DFT results

crystal	symmetry	case	theory	remark	surface energy [J/m^2]
VMo₂	No. 12	(001) surface, 17.4 Å thin film	GGA-PBEsol	-	3.08
RbGeF₂Cl	No. 11	(010) surface, 15.0 Å thin film	SG4	doubtful: it includes the strain energy of another functional's geometry	0.10
Y₅InAl₄	No. 123	(110) surface, 10.1 Å thin film	GGA-PBEsol	-	1.17
Ca₂Pt₂Ge	No. 43	(100) surface, 9.7 Å thin film	r2SCAN+SOC	doubtful: it includes the strain energy of another functional's geometry	1.24
Cs₂AgIrCl₆	No. 225	(110) surface, 14.2 Å thin film	GGA-PBEsol	-	0.26
YScCu	No. 107	(110) surface, 7.0 Å thin film	r2SCAN+D3(BJ)-ATM	-	1.27
MgOsO4	Cmmm	(010) surface, 16.2 Å film	GGA-PBEsol	-	0.71
SrLa₂	No. 164	(10-10) surface, 6.6 Å thin film	GGA-PBEsol	-	0.72
Sc₃AsTe₂	No. 15	(010) surface, 6.0 Å thin film	HSE	doubtful: it includes the strain energy of another functional's geometry	1.13
PdNi	P3m1	(11-20) surface, 6.6 Å film	SevenNet-l3i5 (machine-learned potential)	-	1.60
Zr3Ni	Cmcm	(100) surface, 8.0 Å film	EAM (force field)	-	1.81
PbHg₄Se₅	No. 44	(100) surface, 6.6 Å thin film	PET-MAD-S 1.6 (machine-learned potential)	-	0.21